DFT results

| crystal | symmetry | method | bulk modulus B [GPa] |
|---|---|---|---|
| Lu2N | R-3m | r2SCAN+D3(BJ) | 101 |
| MnIrTe | F-43m | DFT-PBEsol | 145 |